Within PBEsol, a neutral Ge monovacancy in SiGe [R-3m, rhombohedral] (64-atom cell, Ge-rich) (remark: doubtful) is found to have a defect formation energy of 2.27 eV. Within PBEsol, a neutral Nb antisite on the Na site in NaLiNb2O6 [R3, rhombohedral] (40-atom cell) is found to have a calculated largest spacing between adjacent energy levels near the Fermi level of 2.368 eV and a calculated energy gap between occupied and unoccupied states of 0.000 eV.